First-principles data

Q: What does HSE06 ΔSCF on r2SCAN geometries give for the nearest metal to an H on metal at an O vacancy holding one H (charge -1; with two electrons trapped on metals) in amorphous InGaZnO4 quenched at 3 K/ps (remark: not checked against measurements; a learned potential made the glass; without the cell's charged background, about 0.2 eV higher per unit of positive charge; most sites may ionize in a larger cell; some sites include a lasting rearrangement of the glass; most sites are probably less stable than at charge +1)?
A: The mean Ga 2p core-level binding-energy shift over 6 Ga sites (relative to the Ga mean in the defect-free film) is -0.18 eV, the lower end of the range of Ga 2p binding-energy shifts ΔEb at 6 Ga sites (zero at the Ga mean of the film without defects) is -0.69 eV and the ΔBE(Ga 2p) relative to the Ga mean in the defect-free film (max of 6 Ga sites) is 0.18 eV.

Q: What does ωB97M-V//r2SCAN+rVV10 give for the etch step Cl2(g) → Cl (on 1 Hf and 1 O) + Cl (on 1 Hf) (Cl2 breaking its Cl-Cl bond) on bare monoclinic HfO2(-111) (1.31 nm² cell) (remark: not checked against measurements; a higher saddle may lie on the way; the saddle covers only a later part of the step)?
A: The E(TS) − E(adsorbed state) is 0.18 eV and the transition-state energy relative to the separated reactants is -0.32 eV.

Q: What does ωB97M-V/SMD//B3LYP-D4 give for the aqueous cleavage of the Si-Si bond of SiH2(OH)-SiH2SiH3 (a cluster model of silicon) by water (3 further explicit waters, in pure water, direct path with no adduct) (remark: this method missed its lab check; the change with temperature is unreliable)?
A: The Gibbs energy of activation at 80 °C taken as the largest increase from the reactants or any preceding minimum is 99.8 kJ/mol, the log10 of the reaction rate per bond in 1/s from the Eyring equation for pure water at 80 °C is -1.9, the Gibbs energy of activation at 160 °C taken as the largest increase from the reactants or any preceding minimum is 112.8 kJ/mol and the log10 of the reaction rate per bond in 1/s from the Eyring equation for pure water at 160 °C is -0.6.

Q: What does B2GP-PLYP-D3(BJ)//ωB97X-D3(BJ) give for the gas-phase ion-pair formation e⁻ + InMeBr → InMe⁺ + Br⁻ + e⁻ (remark: not checked against measurements)?
A: The 0 K thermochemical threshold energy is 6.33 eV.

Task: estimate the r2SCAN-D4//ωB97X-D3(BJ) result for electron ionization of gaseous LaS with loss of a neutral sulfur atom to leave La⁺ + 2e⁻ (remark: not checked against measurements; an atom's spin-orbit lowering may be too small).
Answer: 0 K thermochemical threshold energy 11.24 eV

Q: What does DFT-LDA give for Lu-doped rocksalt AlN with 8.33% of the cation sites substituted (zero pressure, one Al44Lu4N48 SQS) (remark: not checked against measurements)?
A: The a is 4.087 angstrom.

Task: estimate the B3LYP-D4/C-PCM with no outer waters result for [MoO2(C3H4O3)(OH)(H2O)]− in water (distorted octahedral, singlet, ligand bound by 1 alcohol O and 1 carboxyl O; ligand, in any protonation state: L-lactate).
Answer: bond length from Mo to the ligand's alcohol O 1.930 Å, Mo–O(carboxyl) distance 2.186 angstrom, shortest bond length from Mo to oxo 1.714 Å, longest bond length from Mo to oxo 1.720 Å, Mo–OH distance 1.933 angstrom and Mo–OH2 bond length 2.549 angstrom

Q: What does r²SCAN give for an O atom (bonded to 1 In and 3 Zn; 3.08 Å from the defect) at an O vacancy (charge +2; the missing O was bonded to 1 In and 3 Zn; nearest metals Zn at 1.9 Å, In at 2.1 Å, Zn at 2.2 Å, Zn at 3.1 Å and Zn at 3.2 Å) in amorphous In-Zn oxide (In:Zn = 1:1) (remark: such values missed their lab check; a learned potential made the glass; the sign means little, as η is near 1)?
A: The ¹⁷O QCC (C_Q) is 1.15 MHz and the electric-field-gradient (EFG) asymmetry η is 0.95.

Task: estimate the r2SCAN+rVV10 result for oxygen-deficient tetragonal ZrO2 (P42/nmc), 3.12% of O sites vacant with no charge compensation (sharing the in-plane lattice of the polar phase's (111) film at 0% biaxial strain, in the orientation where its own energy is lowest, Zr32O62 computational cell) (remark: not checked against measurements).
Answer: pseudocubic lattice parameter, shortest axis 5.075 angstrom, middle pseudocubic lattice parameter 5.077 angstrom and largest pseudocubic lattice parameter 5.205 angstrom

Q: What does r2SCAN+rVV10//rev-vdW-DF2 give for the bond scission of adsorbed SiH2Cl that gives SiH2* and Cl* on ruthenium (0001) (remark: not checked against measurements)?
A: The reaction energy with each species adsorbed separately is -0.59 eV.

Q: What does r2SCAN with HSE06 band edges give for the Ta_i defect in β-Si3N4 [No. 176] (remark: a lower state may be missing)?
A: The q_min (lowest stable charge state) is -1 e.

Task: estimate the optB88-vdW//rev-vdW-DF2 result for Si2 adsorbed on the Mo(321) surface (remark: the same calculation in rev-vdW-DF2 missed its lab check; an adsorbate's atoms are at most weakly bonded to each other).
Answer: formation energy relative to SiH4(g) and H2(g) -3.08 eV

Q: What does one-shot HSE06 on r2SCAN+rVV10 orbitals and geometries give for a free-standing (010) film of 6 cation layers cut from polar orthorhombic (Pca21) ZrO2 (polar axis c, with 2 NH3 taken up on each face per 27 Å² cell) (remark: this method missed its lab check; sensitive to the arrangement of H; the k-mesh can miss a band edge)?
A: The IP (bulk VBM, average of both sides) is 6.08 eV.

Task: estimate the RPBE result for grain boundary diffusion of P along the Σ5 (210)[001] symmetric tilt grain boundary in fcc Cu (remark: the same calculation in r2SCAN missed its lab check).
Answer: excess energy of P on a substitutional site over the most favorable P configuration there 0.00 eV, energy of the P_Cu–V_Cu pair relative to the most stable P state there 0.28 eV and ΔE of the P interstitial or interstitialcy vs. the most stable P configuration there 0.11 eV

Task: estimate the r²SCAN result for a Zn atom (bonded to 5 O at 2.01 to 2.22 Å) in amorphous In-Ga-Zn-O (In:Ga:Zn = 4:2:3) (quenched structure 1, no defects) (remark: such values missed their lab check; a learned potential made the glass).
Answer: QCC C_Q for Zn-67 -11.3 MHz and electric-field-gradient (EFG) asymmetry η 0.49

Task: estimate the r2SCAN + Boltzmann transport with a constant mean free path result for cubic Y-Cd compound YCd3 [No. 225] (r²SCAN geometry) (remark: not checked against measurements).
Answer: transverse orbital magnetoresistance Δρ/ρ at Bλ = 100 T nm (averaged over three axes) 0.33 %, transverse orbital magnetoresistance Δρ/ρ at Bλ = 1000 T nm (averaged over three axes) 12 %, orbital contribution to the longitudinal magnetoresistance at Bλ = 100 T nm, averaged over x, y and z 0.37 % and orbital contribution to the longitudinal magnetoresistance at Bλ = 1000 T nm, averaged over x, y and z 12 %

Q: What does PBE0-D3(BJ)//ωB97X-D3(BJ) give for neutral loss of SH on electron ionization of gaseous HfH3(SH) (products: HfH3⁺ + SH + 2 e⁻) (remark: not checked against measurements)?
A: The 0 K thermochemical threshold energy is 11.63 eV.

Task: estimate the HSE06 ΔSCF on r2SCAN+rVV10 geometries result for a C atom (in a molecule with no bond to the surface; bonded to 2 H, O and C) of intact adsorbed EtOH on OH- and H-passivated Si(100)-2×1 (one of each per dimer, OH lining one side of the row and H the other) (adsorption density 0.85 nm⁻²).
Answer: EB(C 1s) (adsorbate-free surface E_vac = 0, calibrated to one experimental line) 290.91 eV

Task: estimate the r2SCAN+rVV10 result for one Xe atom in densified amorphous SiO2 (at one cell's bottleneck, in a ring of 9 Si and 9 O atoms, centred 1.83 Å from the nearest atom of the undisturbed glass, closest contact Xe to O 2.68 Å) (remark: the glass is a bond-switching model).
Answer: jump length across the barrier 5.0 angstrom, maximum net displacement of a glass atom in the jump over the barrier 1.1 angstrom, activation energy for that single hop out of the shallower well (coarser computational settings) 0.72 eV and ETS − E(deeper site) for that single hop at coarser settings 3.94 eV

Q: What does ωB97M-V/SMD//B3LYP-D4 give for the second intermediate in the aqueous cleavage of the Si-O bond of Si(NH2)2(OH)-OSiH3 (a cluster model of silicon oxynitride) by H3PO4 (3 further explicit waters, etchant at 1 mol/L, associative path; at this point: adduct)?
A: The Wiberg bond order between the central Si and the leaving O is 0.70, the charge of the central Si in Knizia's intrinsic atomic orbital scheme is 1.86 e and the net atomic charge of the leaving O from IAO population analysis is -1.02 e.

Task: estimate the scalar-relativistic MP2 result for the zirconium–tellurium neutral-atom pair in isolation (lowest-energy electronic solution found, head-on encounter, energy as ECM) (remark: not checked against measurements).
Answer: closest-approach distance at 1000 eV 0.704 angstrom and closest-approach distance at 3000 eV 0.4998 angstrom

Q: What does PBEsol (partly with r2SCAN force constants) + T-matrix and Boltzmann transport give for the P_Ga defect in α-Ga2O3 (defect charge q = 0, n_def = 1 × 10^20 cm^-3, orientation-averaged) (remark: the same calculation in r2SCAN missed its lab check)?
A: The relative reduction in κph (300 K) is 12 % and the defect-induced thermal resistivity at room temperature is 9.0 m K/kW.

Task: estimate the r2SCAN + SOC result for kingstonite (Rh3S4) [No. 12] (r2SCAN cell and atomic positions, with b > a > c).
Answer: average carrier speed at the Fermi level 2.62 ×10⁵ m/s

Task: estimate the GGA-PBEsol result for orthorhombic Cu3Ge (in the setting with a < b) (remark: not checked against measurements).
Answer: spin-summed Fermi surface area 32.2 Å⁻², average carrier speed at the Fermi level 9.33 ×10⁵ m/s and g(EF), electronic density of states per atom at the Fermi level 0.273 states/(eV atom)